First-principles data

Within B2GP-PLYP-D3(BJ)//ωB97X-D3(BJ), the process BHFCl(g) + e⁻ → BHF(g) + Cl⁺(g) + 2e⁻ (remark: not checked against measurements) is found to have a thermodynamic energy threshold E_thr at 0 K of 18.11 eV. Within B2GP-PLYP-D3(BJ)//ωB97X-D3(BJ), the gas-phase DEA pathway from InF(OH)₂ to the fragment anion OH⁻ and its neutral counterpart InF(OH) (remark: not checked against measurements) is found to have a thermodynamic energy threshold E_thr at 0 K of 1.71 eV. the gas-phase dissociative ionization e⁻ + ScCl3(NHMe2) → ScCl2(NHMe2)⁺ + Cl + 2 e⁻ was studied in PBE0-D3(BJ)//ωB97X-D3(BJ) (remark: not checked against measurements), where its thermodynamic energy threshold E_thr at 0 K equals 11.26 eV. dissociative electron capture by gaseous NFCl to give NF⁻ and atomic chlorine was studied in B2GP-PLYP-D3(BJ)//ωB97X-D3(BJ) (remark: not checked against measurements), where its thermodynamic energy threshold E_thr at 0 K equals 1.70 eV.